Simulation summary

| crystal | space group | case | functional | result | experiment |
|---|---|---|---|---|---|
| monoclinic SrSiN2 | P2_1/c, no. 14 | - | r2SCAN meta-GGA | theoretical density 4.33 g cm⁻³; decomposition energy ΔEd (compound minus competing phases) -90 meV atom⁻¹; cohesive energy 5.40 eV atom⁻¹ | - |
| Ag5Au3S4 | P1 | - | r2SCAN meta-GGA | theoretical density 7.69 g cm⁻³; decomposition energy ΔEd (compound minus competing phases) 35 meV atom⁻¹; cohesive energy 3.14 eV atom⁻¹ | - |
| Ti16MnC8As7 | P-6m2 | - | r2SCAN meta-GGA | theoretical density 5.61 g cm⁻³; decomposition energy ΔEd (compound minus competing phases) 78 meV atom⁻¹; cohesive energy 5.90 eV atom⁻¹; D(EF) 0.51 per eV per atom | - |
| hcp Hf | P6_3/mmc, no. 194 | - | r2SCAN meta-GGA | theoretical density 13.26 g cm⁻³; decomposition energy ΔEd (compound minus competing phases) 0 meV atom⁻¹; cohesive energy 6.36 eV atom⁻¹; D(EF) 0.62 per eV per atom | density = 13.31 g/cm³ (α, hexagonal, 293 K), cohesive energy = 619.2 kJ/mol (atomisation enthalpy) |
| Sr4Al2O6(O2) | P21/c | - | r2SCAN meta-GGA | theoretical density 4.29 g cm⁻³; decomposition energy ΔEd (compound minus competing phases) 106 meV atom⁻¹; cohesive energy 5.52 eV atom⁻¹ | - |
| hexagonal sodium iron germanide (NaFe6Ge6) | P6/mmm, no. 191 | - | r2SCAN meta-GGA | theoretical density 7.26 g cm⁻³; decomposition energy ΔEd (compound minus competing phases) 30 meV atom⁻¹; cohesive energy 4.08 eV atom⁻¹; D(EF) 0.35 per eV per atom | - |
| triclinic WZn15Sn16As24N8 | P1, no. 1 | - | r2SCAN meta-GGA | theoretical density 5.92 g cm⁻³; decomposition energy ΔEd (compound minus competing phases) 164 meV atom⁻¹; cohesive energy 3.05 eV atom⁻¹; D(EF) 0.07 per eV per atom | - |
| tetragonal silver cadmium indium sulfide (AgCd2InS4) | I-42m, no. 121 | - | r2SCAN meta-GGA | theoretical density 4.79 g cm⁻³; decomposition energy ΔEd (compound minus competing phases) 2 meV atom⁻¹; cohesive energy 3.08 eV atom⁻¹ | - |
| tetragonal strontium copper iridium oxide (Sr2CuIrO6) | I4/m, no. 87 | - | r²SCAN+U | theoretical density 7.11 g cm⁻³; decomposition energy ΔEd (compound minus competing phases) -8 meV atom⁻¹ | - |
| CrB-type CaSi | Cmcm | - | r2SCAN meta-GGA | theoretical density 2.39 g cm⁻³; decomposition energy ΔEd (compound minus competing phases) -63 meV atom⁻¹; cohesive energy 3.99 eV atom⁻¹; D(EF) 0.37 per eV per atom | density = 2.39 g/cm³ |
| orthorhombic potassium praseodymium fluoride (KPrF4) | Pnma, no. 62 | - | r²SCAN+rVV10 | theoretical density 4.70 g cm⁻³; decomposition energy ΔEd (compound minus competing phases) -43 meV atom⁻¹ | - |
| orthorhombic yttrium nickel silicide (Y16NiSi31) | Fmm2, no. 42 | spin polarization neglected | r2SCAN meta-GGA | theoretical density 4.27 g cm⁻³; cohesive energy 5.08 eV atom⁻¹; D(EF) 0.43 per eV per atom | - |